Simulation summary

At the ωB97X-D3(BJ) level, gaseous AlO2 (name: aluminium dioxide) shows a zero-point energy of 0.141 eV.

At the r2SCAN+rVV10//rev-vdW-DF2 level, MoCl4* → MoCl3* + Cl* on Mo(111) (remark: the same calculation in rev-vdW-DF2 missed its lab check; it probably has a faster way to split; the saddle is mainly another motion than the bond's breaking; further bonds break past the saddle) shows an activation barrier from the adsorbed reactant of 0.06 eV and an energy of the transition state relative to the gas-phase reactant of -5.77 eV.

At the transition-state theory on RPBE with r2SCAN+rVV10's prefactor level, a single Cu adatom at an Ag-substituted A-type step of Cu(111), with every second edge atom replaced by Ag (remark: the same calculation in r2SCAN+rVV10 missed its lab check on barriers; the added element's arrangement is assumed; only a scale, as the barrier is under 3 kT) shows a rate per path of hopping on the terrace (25 °C) of 2.1e+11 s⁻¹, a rate per path of hopping on the terrace (100 °C) of 3.3e+11 s⁻¹, a rate per path of hopping on the terrace (250 °C) of 5.5e+11 s⁻¹ and a rate per path of hopping on the terrace (400 °C) of 7.3e+11 s⁻¹.

At the rev-vdW-DF2 level, the reaction N2* → 2 N* on Si-terminated ZrSi2(021) (axes c < a < b) (remark: not checked against measurements) shows a reaction energy (each species adsorbed separately) of -2.09 eV.

At the r2SCAN+rVV10//rev-vdW-DF2 level, the reaction TaH3Cp2* + H* → TaH2Cp2* + H2* on Si-terminated TaSi2(10-12) (remark: this method puts whole depositions too far uphill) shows a reaction energy (each species adsorbed separately) of -0.19 eV.

According to r2SCAN+rVV10, benzene adsorbed on amorphous HfO2 with 6.7 OH per nm² (0.84 intact molecules per nm²) (remark: one small patch, and a learned potential made the glass) has a shortest nonbonded distance from adsorbate H to surface Hf of 3.08 Å.

According to optB88-vdW//rev-vdW-DF2, C6H6 adlayer/β-Mo2N(001) (Mo/N-terminated) (slab area 1.08 × 10⁻¹⁴ cm² per cell) (remark: not checked against measurements; at best metastable in rev-vdW-DF2) has a mean adsorption energy per adsorbate (negative if bound) (2.8 per nm²) of -1.65 eV.

At the r2SCAN+rVV10 level, a loss peak (mostly the O-H stretch of OH bonded to Si) in the infrared difference spectrum (after less before, reacting groups only, field normal to the surface, 20 cm-1 line width) of the step O-H* + HfCl4 → O-HfCl3* + HCl on a-SiO2 terminated by OH at an areal density of 4.1 nm⁻² (computational cell 1.5 nm² in area) (remark: such values missed their lab check in r2SCAN+rVV10; one small patch, and a learned potential made the glass; the product may have lower forms) shows a harmonic wavenumber of 3850 cm-1.

At the RPBE on r2SCAN+rVV10 geometries level, one Li atom on free-standing monolayer 1T-TiS2 with one S vacancy in the upper face (remark: not checked against measurements) shows a barrier to pass through the sheet from where it lands (from above) of 2.15 eV and a barrier to pass through the sheet from where it lands (from below) of 2.11 eV.

At the PBEsol (partly with r2SCAN force constants) + T-matrix and Boltzmann transport level, Cr on Zn's site in ZnInGaO4 in R3m (ordered model, charge +2, 2 unpaired electrons, no free-carrier scattering, 1e20 defects/cm³) (remark: the same calculation in r2SCAN missed its lab check on dopants that give free carriers; the defect's scattering is probably a little low; leaves out scattering by the defect's spin or reorientation; the real, disordered material conducts heat much less well) shows a mean phonon-defect scattering rate from the force-constant change alone (0.5 THz) of 0.026 ns⁻¹, a mean phonon-defect scattering rate from the force-constant change alone (1 THz) of 0.43 ns⁻¹, a mean phonon-defect scattering rate from the force-constant change alone (1.5 THz) of 2.9 ns⁻¹, a mean phonon-defect scattering rate from the force-constant change alone (2 THz) of 24 ns⁻¹, a mean phonon-defect scattering rate from the force-constant change alone (3 THz) of 36 ns⁻¹ and a mean phonon-defect scattering rate from the force-constant change alone (4 THz) of 63 ns⁻¹.

At the RPBE//rev-vdW-DF2 level, cyclo[C(CH3)(SiCl)CHCHCHCH]* → MeCp* + SiCl* on Si-terminated PtSi(011) (b < a < c) (remark: not checked against measurements; the surface itself rearranges) shows a reaction energy (each species adsorbed separately) of -0.13 eV.

According to a mean-field microkinetic model on r2SCAN+rVV10//rev-vdW-DF2 (worse than guessing on published processes), the thermal NiSi ALD sequence NiCp(NO)/purge/SiH2I2/purge on Ni/Si-terminated NiSi(111) (doses: 10 Pa for 2 s then 100 Pa for 10 s, with 5 s purges) (remark: this model missed its lab check; the model has no sink for the precursor's carbon, so any that stays limits growth; some by-products' volatility is assumed; saturation is unsure, as dense layers rebuild the surface; no growth of NiSi, with solid SiO2 favoured; that may be false, as this functional puts deposition too far uphill; not yet steady) has a net Ni growth per cycle (400 °C) of 0.0057 atoms/nm² and a net Si growth per cycle (400 °C) of 0.011 atoms/nm².

At the transition-state theory on ωB97M-V//r2SCAN+rVV10 level, dimethylbis(methylcyclopentadienyl)hafnium adsorbed on a full inhibitor layer of acetic acid (bound by AcOH + NH2* → C2H3O2* + NH3; 4.3 per nm²) on amorphous Si3N4 film surface with NH2 and NH site densities of 4.3 and 4.3 nm⁻², respectively (1.16 nm² of surface per supercell) (remark: not checked against measurements; one patch of a glass that a learned potential made; the slab has a lower form; with estimated vibrations) shows a Arrhenius activation energy of molecular desorption (250 °C) of 0.96 eV, a log10 of the rate constant of molecular desorption in s⁻¹ (150 °C) of 6.9, a log10 of the rate constant of molecular desorption in s⁻¹ (250 °C) of 9.1 and a log10 of the rate constant of molecular desorption in s⁻¹ (350 °C) of 10.6.

At the ωB97M-V/C-PCM//B3LYP-D4 level, Si–O bond cleavage in the low-k organosilicate cluster model Si(OSiH3)2(CH3)–OSiH3 by HF2⁻ with NH4⁺ in aqueous solution (3 additional explicit water molecules, 1 M preassociated etchant, associative pathway) (remark: this method missed its lab check) shows a Gibbs energy of the reactant complex relative to the separated reactants (25 °C) of 42.3 kJ/mol, a Gibbs energy of the intermediate relative to the separated reactants (adduct, 25 °C) of 73.1 kJ/mol and a Gibbs energy of the product complex relative to the separated reactants (25 °C) of 47.6 kJ/mol.

According to HSE06-D3(BJ)//r2SCAN+rVV10, the reaction Br* + H* → HBr(g) (recombinative desorption) at two neighbouring atoms of a step's edge (C-Br and C-H) on H-precovered 4H-SiC(0001) surface with bilayer steps, bare only where the reaction needs open sites (slab model with a 2.62 nm² lateral cell) (remark: r2SCAN+rVV10 missed its lab check on barriers; a spin crossing wasn't calculated; no saddle was found) has an activation barrier of 3.42 eV.

According to HSE06 + Boltzmann transport with a constant mean free path, orthorhombic YNiGe3 in Cmmm, No. 65 (relaxed using the r2SCAN functional, a the shortest axis and b the longest) (remark: not checked against measurements) has a transverse orbital magnetoresistance Δρ/ρ (averaged over three axes, with field times mean free path at 100 T nm) of 2.4 %, a transverse orbital magnetoresistance Δρ/ρ (averaged over three axes, with field times mean free path at 1000 T nm) of 63 %, a longitudinal orbital magnetoresistance Δρ/ρ (averaged over three axes, with field times mean free path at 100 T nm) of 0.93 % and a longitudinal orbital magnetoresistance Δρ/ρ (averaged over three axes, with field times mean free path at 1000 T nm) of 17 %.

According to harmonic transition-state theory on RPBE//rev-vdW-DF2, the reaction Rh(CH3C(O)CC(CH3)O)(acac)2* → Rh(acac)2* + CH3C(O)CC(CH3)O* on Al/Rh-terminated RhAl(110) (acac: acetylacetonate) (remark: the barrier may be too low, as DFT didn't follow the whole path; the barrier may be far too high, as the path may not begin at the reactant's lowest pose; the saddle is mainly another motion than the bond's breaking) has a log10 of the backward rate constant in s⁻¹ (300 °C, per site at unit coverages) of 8.9.

According to HSE06 on r2SCAN geometries, a Zn atom (bonded to 4 O; to 5 O without the defect; 3.64 Å from the defect) at interstitial H (charge -1; as a hydroxyl; nearest metals Zn at 2.3 Å, Zn at 2.4 Å, In at 2.7 Å, Zn at 2.7 Å and Zn at 2.8 Å) in amorphous In-Zn oxide (In:Zn = 1:3) (remark: such values missed their lab check; a learned potential made the glass; it may ionize in a larger cell; metals trap two of the electrons, and in HSE06 such forms are almost never as stable as charge +1) has a quadrupole coupling C_Q of ⁶⁷Zn of -21.9 MHz.

According to DFT (LDA), AlN (wurtzite), Zn content 12.5% and Ge content 12.5% of cation sites (fully relaxed, single Al36Zn6Ge6N48 SQS, single domain) (remark: not checked against measurements) has a piezoelectric constant e33 of 1.34 C/m², a piezoelectric constant e31 of -0.60 C/m², a piezoelectric constant e15 of -0.38 C/m² and a piezoelectric constant e31,f of a clamped film of -0.99 C/m².

At the harmonic transition-state theory on optB88-vdW//rev-vdW-DF2 level, the reaction Si2H6* → 2 SiH3* on Co/Si-terminated CoSi2(110) (remark: the same calculation in rev-vdW-DF2 missed its lab check on barriers; it probably has a faster way to split; no saddle was found on the path; a reactant or product has no intact minimum) shows a log10 of the backward rate constant in s⁻¹ (300 °C, per site at unit coverages) of 1.5.

At the ωB97X-D3(BJ) level, the complex of Ru(SiH3)Cl(CO)3 with SiH3Cl resulting from gas-phase silyl group transfer between RuCl2(CO)3 and Si2H6 (singlet state) shows a Si-Cl distance (bond that the reaction forms) of 2.03 Å and a Si-Cl Mayer bond order (bond that the reaction forms) of 1.18.

According to optB88-vdW//rev-vdW-DF2, the reaction Ru(dmbd)(CO)3* → Ru(CH3C(CH)C(CH2)CH3)(CO)3* + H* on Ru(0001) precovered with 7.5 H per nm² (1.59 nm² cell, dmbd: 2,3-dimethylbutadiene) (remark: the same calculation in rev-vdW-DF2 missed its lab check on clean surfaces' barriers; DFT didn't follow the whole path) has an energy of the transition state relative to the gas-phase reactant of -2.78 eV and an energy of the transition state less that on the clean surface, both relative to the gas of 0.44 eV.

According to PBEsol on HSE06 geometries, the carbon interstitial in β-gallium oxide in C2/m, No. 12 (charge +3, spin 1/2, about Cs symmetry, nucleus: Ga with 6 O at 1.92 to 2.10 Å, 4.59 Å from the atom with the most spin) (remark: this charge is never the stable one) has a quadrupole coupling eQVzz/h of ⁶⁹Ga of 14.0 MHz and a net spin on the atom (in its Voronoi cell) of 0.003 electrons.

At the HSE06 on r2SCAN geometries level, an O atom (bonded to 1 In, 1 Ga and 1 Zn; to 1 In, 1 Ga and 2 Zn without the defect; 1.62 Å from the defect) at interstitial H (charge +1; as a hydroxyl; nearest metals Zn at 2.3 Å, Ga at 2.4 Å, Ga at 2.7 Å, Zn at 2.8 Å and Zn at 3.2 Å) in amorphous In-Ga-Zn oxide (In:Ga:Zn = 1:1:4) (remark: such values missed their lab check; a learned potential made the glass; includes a lasting rearrangement of the glass) shows a quadrupole coupling C_Q of ¹⁷O of -2.71 MHz.

According to ωB97M-V//ωB97X-D3(BJ), the gas-phase dissociative ionization e⁻ + GeMe3(OtBu) → GeMe3⁺ + OtBu + 2 e⁻ (remark: not checked against measurements) has a thermochemical threshold energy at 0 K of 10.25 eV.

At the B2GP-PLYP-D3(BJ)//ωB97X-D3(BJ) level, the gas-phase dissociation Ir(MeCp)(C2H4) → Ir(C2H4) + MeCp (remark: not checked against measurements) shows a bond dissociation energy at 0 K of 4.14 eV.

According to rev-vdW-DF2, orthorhombic Ni5Al3 in Cmmm, No. 65 has a highest phonon frequency, without LO-TO splitting of 401 cm-1, a zero-point energy of 0.042 eV/atom and a vibrational entropy at 298 K per mole of formula units of 206.6 J/(mol K).

At the BEEF-vdW on rescaled rev-vdW-DF2 geometries level, one Mn atom filling a monovacancy 3.8 Å beneath the Ir(100) surface (remark: the same calculation in rev-vdW-DF2 missed its lab check on pure metals; the real surface reconstructs, unlike this one) shows a substitution energy (Mn taken from a free Mn atom, Ir returned to solid Ir) of -3.84 eV.

According to PBEsol ΔSCF on r2SCAN+rVV10 geometries, an I atom (in I3Si; bonded to Si; one of 3 alike) of reacted SiI4 (split into I3Si (on O) and I (with no bond to the surface)) on Al2O3 (amorphous, 7.2 surface OH per nm²) (at a coverage of 0.90/nm²) (remark: its lab check passed, but had no case like this; one small patch, and a learned potential made the glass; the surface is metastable, as it has a lower form; other products may be lower) has a core-level I 3d5/2 binding energy (from the vacuum level of the adsorbate-free surface, calibrated to one measured line) of 625.30 eV.

According to RPBE//rev-vdW-DF2, the surface reaction SiH2* → SiH* + H* on the Si-terminated MnP-type RhSi(011) surface (axes b < a < c) (remark: the saddle has no imaginary mode on a rigid slab) has an activation barrier from the adsorbed reactant of 0.36 eV.

According to r2SCAN+rVV10, the reaction MoF6 → MoF5* + F* at a full inhibitor layer of aniline (bound by aniline → C6H6N* + ½ H2; 4.5 per nm²) on bare TiN(100) (1.78 nm² cell) (remark: not checked against measurements) has a reaction energy (from the separated reactants to the adsorbed products) of -2.38 eV.

According to PBE0-D3(BJ), the gas-phase reaction In(acac)3 + H2O → In(OH)(acac)2 + Hacac (acac: acetylacetonato) (remark: not checked against measurements) has a reaction enthalpy at 298 K of 74.8 kJ/mol and a reaction entropy at 298 K and 1 bar of 65 J/(mol K).